Task: estimate the PET-OMat-S (machine-learned potential) result for a titanium atom occupying a hafnium lattice site in HfZr$_{2}$N$_{3}$ (P$\bar{3}$m1) (site fraction 1/4).
Answer: substitutional energy 0.32 eV

Q: What does r²SCAN give for a boron atom occupying a carbon lattice site (site 2 of 2) in Si$_{3}$CGe$_{2}$ (Cm) (site fraction 1/6)?
A: The substitutional energy is -0.69 eV.